- bare Ru(0001) surface, reaction Ni(dmap)2 → C10H23N2NiO2* + H* (by C-H scission; Ni(dmap)2 = bis(1-dimethylamino-2-propoxo)nickel), supercell area of 1.57 nm²: r²SCAN+rVV10 Bader net atomic charge of the reacting Ru at the saddle point 0.05 e, Bader net atomic charge of the reacting C at the saddle point 0.13 e, Bader net atomic charge of the reacting H at the saddle point -0.01 e